DFT results

Compound	Symmetry	System	experiment	Method	Result
ferroelectric lithium niobate	-	-	a = 5.147, c = 13.856 Å (trigonal, distorted ilmenite type, single crystal), density = 4.64 g/cm³ (trigonal, X-ray density)	r²SCAN	length of lattice vector a 5.137 Å; unit-cell parameter c 13.89 Å; density 4.641 g cm⁻³; mean NN distance 1.913 Å; mean bond length at the Li site for 6-fold coordination 2.144 Å
Ra2AuInO4	P4/mmm, no. 123	-	-	HSE06	length of lattice vector a 4.216 Å; unit-cell parameter c 8.568 Å; density 9.026 g cm⁻³; mean NN distance 2.259 Å; distance from indium to the closest atom in its first coordination shell 2.108 Å; maximum first-shell In–neighbour separation r_max 2.286 Å
HfNi2Si2	I4/mmm, no. 139	uniaxial [001] strain of -1%	-	r²SCAN	length of lattice vector a 3.739 Å; unit-cell parameter c 9.524 Å; density 8.780 g cm⁻³; mean NN distance 2.369 Å; distance from hafnium to the closest atom in its first coordination shell 2.882 Å; maximum first-shell Hf–neighbour separation r_max 3.027 Å
Pb4Cd2S3Se3	C2/m, no. 12	uniaxial [010] strain of +0.75%	-	HSE06	length of lattice vector a 7.272 Å; lattice constant b 12.60 Å; unit-cell parameter c 7.276 Å; density 7.398 g cm⁻³; mean NN distance 2.838 Å; distance from lead to the closest atom in its first coordination shell 2.907 Å